Computed values

crystal; symmetry; method; elastic modulus C33 [GPa]; elastic modulus C44 [GPa]; Poisson's ratio (Voigt–Reuss–Hill average); polycrystalline P-wave velocity [km/s]; polycrystalline transverse sound velocity [km/s]; Θ_D (elastic) [K]
tetragonal NbRh3In2; #123; HSE06; 270.6; 97.56; 0.325; 5.150; 2.624; 347.0